Simulation summary

TASK on r2SCAN+rVV10 geometries run on short-circuited RhAl(110)/Hf₀.₅Zr₀.₅O₂(001)/RhAl(110) capacitor with a ferroelectric Pca2_1 film, film thickness 8 cation planes, chemically ordered alloy, CsCl-structured RhAl strained in-plane to match the film, atomically sharp interfaces, single-domain state, P measured from cubic fluorite (remark: the same calculation in HSE06 missed its lab check) finished: electron barrier height for polarization directed away from the interface = 1.97 eV, electron barrier height for polarization directed toward the interface = 2.41 eV, depth of the valence-band maximum below the electrode Fermi level (P away from the interface) = 3.38 eV, hole SBH at the interface on the head side of the polarization vector = 2.95 eV
a collision-limit estimate on ωB97M(2)//PBE0-D3(BJ) run on the gas-phase reaction Te(NHMe)2 → Te(NHMe) + NHMe (remark: not checked against measurements) finished: upper limit of log10 k∞ (k∞ in s⁻¹) at 200 °C = -3.7, upper limit of log10 k∞ (k∞ in s⁻¹) at 300 °C = 0.2, upper limit of log10 k∞ (k∞ in s⁻¹) at 400 °C = 3.0